Calculated properties

Within DFT-r2SCAN, Au substituting for Pd in MnFe3PdNi [Pm] (1 in 6) is found to have a ΔE_sub of 0.39 eV.
Vac_{Ta}⁰ in TaNbNi [Fmmm, orthorhombic] (36-site supercell) was studied in DFT-HSE06, where its density of states within about 0.4 eV of the Fermi energy equals 0.723 states/eV per atom.
Within r2SCAN+SOC, Vac_{Al}⁰ (4-fold site) in La₂Pd₄GaAl₃ [C222, orthorhombic] (30-site supercell) is found to have a density of states within about 0.4 eV of the Fermi energy of 0.640 states/eV per atom.
Te substituting for P (site 4 of 6) in Ga7P6As [Cm] (1 in 12) was studied in DFT-HSE06, where its calculated largest gap near E_F equals 1.895 eV and its calculated energy gap between occupied and unoccupied states equals 0.000 eV.
CdPbTa₂O₇ [Imma, orthorhombic] was studied in DFT-PBEsol, where its volume equals 13.3 A^3/atom.
Within DFT-HSE06, Cd_{Al} in MoSi2-type Au₂Al (substituted fraction x = 1/16) is found to have a density of states within about 0.4 eV of the Fermi energy of 0.218 states/eV per atom.
Nb substituting for Si in BaSi2 [P4332] (1 in 16) was studied in DFT-PBEsol, where its ΔE_sub equals 2.35 eV.
Within DFT-PBEsol, Ba₆Os₂N₆O [R3̄, rhombohedral] is found to have a density of states within about 0.4 eV of the Fermi energy of 0.600 states/eV per atom, a spin polarisation in the vicinity of the Fermi level of 6.40 % and a maximum spin magnetic moment on a single atom of 0.029 μ_B.
Within r2SCAN+SOC, Ti₂TaMo₂ [R3̄m, rhombohedral] is found to have a density of states within about 0.2 eV of the Fermi energy of 1.106 states/eV per atom.
Within HISS, the CoMnS₃(100) surface [P2₁/m, monoclinic] (11.3 Å thin film) is found to have a magnetic moment of 0.80 μ_B/atom.
The (110) surface of MoCo2Al [P4/mmm] (9.5 Å film) was studied in DFT-HSE06, where its calculated bandgap energy equals 0.00 eV.
Within r2SCAN+rVV10, Ta₆W₅Co [Immm, orthorhombic] is found to have a volume of 16.3 A^3/atom.
Within DFT-PBEsol, Ca_{Ba} in BaIrCu [C2/m, monoclinic] (substituted fraction x = 1/12) is found to have a density of states within about 0.4 eV of the Fermi energy of 0.514 states/eV per atom.
the pyrite-type ZnO₂(001) surface (9.8 Å thin film) was studied in DFT-HSE06, where its specific surface energy equals 0.64 J/m^2.
the K₂OsBr₆(110) surface [C2/m, monoclinic] (11.7 Å thin film) was studied in DFT-r2SCAN, where its E_vac − E_CBM equals 5.16 eV.
Within DFT-HSE06, Y5Ir3 [Cc] is found to have a density of states within about 0.4 eV of the Fermi energy of 0.555 states/eV per atom.
Cd_{Li} (3-fold site) in Li₂TiTeO₆ [R3, rhombohedral] (substituted fraction x = 1/8) was studied in DFT-PBEsol, where its ΔE_sub equals 2.96 eV.
Sn_{Ga} (site 4 of 4) in ordered Ga₀.₇Al₀.₃ [P1̄, triclinic] (substituted fraction x = 1/28) was studied in DFT-PBEsol (remark: doubtful: the cells may differ in a second way, such as a distortion that only some of them made, so their differences needn't come from the stated change), where its ΔE_sub equals 0.17 eV.
Within DFT-r2SCAN, Sn_{In} (site 2 of 4) in In₄AlP₂As₃ [P1, triclinic] (substituted fraction x = 1/12) is found to have a lattice parameter along the a axis of 4.204 Å, a unit-cell parameter b of 5.956 Å, a cell parameter along the c axis of 11.16 Å, an average nearest-neighbor distance at the 4-coordinate dopant site of 2.634 Å and a change in cell volume per atom of 1.157 %.
the Cd₃Hg₂S₂Te₃(112̄0) surface [R3m, rhombohedral] (6.6 Å thin film) was studied in HISS, where its E_vac − E_CBM equals 3.87 eV.
A neutral Si vacancy (site 2 of 3) in Si7C [I-42m] (32-atom cell) was studied in DFT-PBEsol, where its calculated energy gap between occupied and unoccupied states equals 0.000 eV.
the In₃P₂As(010) surface [Cc, monoclinic] (18.9 Å thin film) was studied in DFT (LDA), where its ionisation energy equals 5.13 eV.
Within B1WC, Tl₄Ga₄S₆TeSe [Cm, monoclinic] is found to have a calculated bandgap energy of 1.36 eV.
BaPd₂Ga [Pmmn, orthorhombic] was studied in DFT-r2SCAN, where its density of states within about 0.4 eV of the Fermi energy equals 0.361 states/eV per atom.